Computed values

When the point defect W_Mg in MgZnO2 (#26) (chemically ordered alloy) is calculated with HSE, the d_NN(W–O) at q = +4 is 1.77 Å, the displacement of W from the lattice site in charge state +4 is 0.07 Å, the d_NN(W–O) at q = +3 is 1.84 Å, the displacement of W from the lattice site in charge state +3 is 0.17 Å, the d_NN(W–O) at q = +2 is 1.92 Å and the displacement of W from the lattice site in charge state +2 is 0.34 Å.
When interstitial W in cubic Sc2O3 (Ia-3) is calculated with DD-RSH-CAM, the d_NN(W–O) at q = +6 is 1.87 Å, the d_NN(W–O) at q = +5 is 1.92 Å, the d_NN(W–O) at q = +4 is 1.96 Å, the d_NN(W–O) at q = +3 is 2.07 Å, the d_NN(W–O) at q = +2 is 2.10 Å and the d_NN(W–O) at q = +1 is 2.15 Å.